Compound  Space group  Functional  Result
YScInGa  P4mm  r²SCAN  shortest Sc–Ga bond length 2.93 angstrom; shortest Sc–In bond length 3.07 angstrom; shortest Y–Ga bond length 3.10 angstrom
YPd₁₂Bi₃  P4/mmm  r²SCAN  distance between nearest palladium atoms 2.86 angstrom; shortest Pd–Bi bond length 2.87 angstrom; shortest Y–Pd bond length 2.90 angstrom
Ca₃PdAu₂Sn₃  P-62m  r²SCAN  shortest Pd–Sn bond length 2.81 angstrom; shortest Au–Sn bond length 2.91 angstrom; shortest Ca–Pd bond length 3.09 angstrom
Yb₃BiRu₄O₁₄  R-3m  r²SCAN  shortest Ru–O bond length 1.98 angstrom; shortest Yb–O bond length 2.18 angstrom; shortest Bi–O bond length 2.27 angstrom
K₂Se₂O₅  P1  r²SCAN  shortest Se–O bond length 1.65 angstrom; shortest K–O bond length 2.61 angstrom
Na₂ZnU₂(C₂O₄)₆·4H₂O  P-1  r2SCAN+U  shortest H–O bond length 0.97 angstrom; shortest C–O bond length 1.23 angstrom; shortest Zn–O bond length 2.06 angstrom; shortest Na–O bond length 2.32 angstrom; shortest U–O bond length 2.38 angstrom
Rb3Cu2Br2Cl5  I4/mmm  r2SCAN+rVV10  shortest Cu–Cl bond length 2.39 angstrom; shortest Cu–Br bond length 2.53 angstrom; shortest Rb–Cl bond length 3.31 angstrom
C10H12MnN6O2Se2  P21/c  r2SCAN+rVV10  shortest O–H bond length 0.98 angstrom; shortest C–H bond length 1.08 angstrom; shortest C–N bond length 1.17 angstrom; shortest C–Se bond length 1.78 angstrom; shortest Mn–N bond length 2.15 angstrom
Sc₆GaTe₂  P-62m  r²SCAN  shortest Sc–Ga bond length 2.72 angstrom; shortest Sc–Te bond length 2.97 angstrom
Li₄PaNp₃Te₈  R-3m  r2SCAN+rVV10  shortest Li–Te bond length 3.03 angstrom; shortest Pa–Te bond length 3.12 angstrom; shortest Np–Te bond length 3.14 angstrom
Cs₃AuSi₄  Pmmn  r²SCAN  distance between nearest silicon atoms 2.40 angstrom; shortest Au–Si bond length 2.52 angstrom; shortest Cs–Au bond length 3.64 angstrom
CaLa₂Sc  P4/mmm  r²SCAN  shortest La–Sc bond length 3.43 angstrom; shortest Ca–La bond length 3.81 angstrom
La₂IrAuZn₄  Amm2  r²SCAN  shortest Ir–Zn bond length 2.66 angstrom; shortest Au–Zn bond length 2.72 angstrom; shortest La–Ir bond length 2.79 angstrom; shortest La–Au bond length 2.92 angstrom
Na₃La₂PaSe₆  C2/m  r2SCAN+rVV10  shortest Pa–Se bond length 2.92 angstrom; shortest Na–Se bond length 3.00 angstrom; shortest La–Se bond length 3.01 angstrom
CeAg₂S₃  Cmmm  r²SCAN  shortest Ag–S bond length 2.58 angstrom; shortest Ce–S bond length 2.75 angstrom
La₂NiGaO₆  P2₁/c  r2SCAN+U  shortest Ni–O bond length 1.90 angstrom; shortest Ga–O bond length 1.92 angstrom; shortest La–O bond length 2.40 angstrom